With PBE+D3(BJ), we obtain for a (11-20)-oriented surface of rhombohedral Ga13C2 (gallium carbide) [#166] (thickness t = 7.6 Å) (remark: doubtful: it includes the strain energy of another functional's geometry) a surface energy of 1.11 J/m².